Simulation summary

We ran r²SCAN+rVV10 shifted to the HSE06 gap on Na4PbSi2Te6 (space group C2) and found that its computed absorption onset relative to the band gap is 0.37 eV, its direct-transition absorption onset at α = 10 × 10⁴ cm⁻¹ is 2.83 eV, its direct optical absorption coefficient α at λ = 589 nm is 0.00 per μm and its ideal solar conversion efficiency of a 0.5 micron thick PV cell without phonon-assisted absorption is 11.1 %. When the lanthanum silver cadmium arsenide LaAgCdAs2 (space group P3m1) is calculated with r²SCAN shifted to the HSE06 gap, the computed absorption onset relative to the band gap is 0.12 eV, the direct-transition absorption onset at α = 10 × 10⁴ cm⁻¹ is 1.73 eV, the direct optical absorption coefficient α at λ = 589 nm is 40 per μm and the ideal solar conversion efficiency of a 0.5 micron thick PV cell without phonon-assisted absorption is 28.5 %.